Simulation summary

GdTh2As2Te [P6_3/mmc] | DFT-PBE | formation energy from the elements: -1.3 eV/atom
Rb2I3Br3 [Pmn2_1], start: HSE06 | G0W0@HSE06 (with r2SCAN's spin-orbit coupling added) | lowest direct QP gap from one-shot GW on HSE06 with spin-orbit interaction included: 3.96 eV | minimum direct gap minus fundamental gap (G0W0 on HSE06, with spin-orbit coupling): 0.00 eV
Ba3Sn2O5(OH)4 [C2] | r2SCAN+rVV10 | formation energy from the elements: -2.1 eV/atom
Tl3AuSe2 [R-3c] | r2SCAN+rVV10 | magnetic moment: 0.0 μB/atom
RbTa(BO3)2 [R-3m] | DFT-r2SCAN | magnetic moment: 0.0 μB/atom
NpRh2Sb2 [I4/mmm] | DFT-PBE | density ρ: 10.72 g/cm³ | ΔE vs. competing phases: 137 meV/atom | cohesive energy (E_coh): 4.71 eV/atom | density of states at the Fermi energy: 1.56 per eV per atom
La2TiH2O4 [I4/mmm] | DFT-r2SCAN | average volume per atom: 12 Å³ per atom
Li3CuO2 [Ibam] | r2SCANh | calculated direct gap Eg^dir: 2.96 eV | density ρ: 3.55 g/cm³ | ΔE vs. competing phases: 26 meV/atom
CaSc2S4 [Pnma] | r2SCANh | formation energy from the elements: -2.3 eV/atom
LuBiBr6 [R3] | DFT-PBE | density ρ: 4.31 g/cm³ | ΔE vs. competing phases: -1 meV/atom | cohesive energy (E_coh): 3.19 eV/atom
CsPt3Tl [Cmcm] | DFT-r2SCAN | calculated electronic band gap: 0.0 eV
Eu3Ge4 [Immm] | DFT-PBE | magnetic moment: 1.1 μB/atom